Calculated properties

Formula  Case  Theory  Energy of filled surface states above the top of the valence band [eV]  Lowest empty surface level below the bottom of the conduction band [eV]  Azimuthally averaged tensile surface stress [N/m]
(110)-oriented rock salt CaO surface  CaO termination above CaO  DFT-r2SCAN  0.62  0.87  0.8